* ordered Mg0.5Zn0.5Te (P3m1): DFT (PBE) (remark: doubtful) mean high-frequency relative permittivity 7.113, n_avg (long-wavelength limit, mean over directions) 2.667